Calculated properties

| crystal | symmetry | case | method | remark | result |
|---|---|---|---|---|---|
| In3Ga4P6As | Cm | -1.5% biaxial strain in the (100) plane | PBEsol | - | hole mass (harmonic mean over directions) 0.164 m_e; energy relative to the unstrained cell 4.901 meV/atom; mean in-plane stress, positive in tension -2.274 GPa |
| K2ZrPoO6 | Fm-3m | - | r²SCAN | - | lattice constant a 8.242 Å; density 5.628 g/cm³; mean distance to the nearest neighbour 2.216 Å |
| Tl2AsGeH | P21/m | - | r²SCAN+rVV10 | - | mean distance from the Tl site to its first shell of neighbours 2.848 Å |
| TaCo | Immm | - | rSCAN | doubtful: it includes the strain energy of another functional's geometry | formation energy -0.1 eV per atom |
| Hf6Ga2C | P4/mmm | same cell size and shape as Ti6Ga2C | PET-OMat-S (machine-learned potential) | - | shear modulus (Hill average) 110.2 GPa; Young's modulus (Hill average) 290.0 GPa; elastic constant C11 445.2 GPa; elastic constant C12 183.2 GPa; elastic constant C13 196.2 GPa; elastic constant C33 337.9 GPa |
| HfZr2Mg3 | I4/mmm | -3% biaxial strain parallel to (110) | PBEsol | - | density of states within about 0.4 eV of the Fermi level 0.782 states/eV per atom; energy relative to the unstrained cell 4.434 meV/atom; mean in-plane stress, positive in tension -0.949 GPa |
| ZnSnSCl2 | Cmcm | uniaxially strained by +0.8% along [001] | r²SCAN+rVV10 | - | volume 22 Å³ per atom |
| In2AlN2P | P3m1 | - | PET-OMAD-S (machine-learned potential) | - | elastic constant C44 29.47 GPa; Poisson's ratio (Hill average) 0.345; Vickers hardness (empirical estimate) 5.666 GPa; longitudinal speed of sound in a polycrystal 5.510 km/s; transverse speed of sound in a polycrystal 2.679 km/s; elastic Debye temperature 350.6 K |